Simulation summary

amorphous Ta2N (without spin) was studied in DFT (r2SCAN) (remark: a learned potential made the glass), where its Bader charge of nitrogen, averaged over all N atoms equals -1.76 e and its Bader charge of tantalum, averaged over all Ta atoms equals 0.88 e.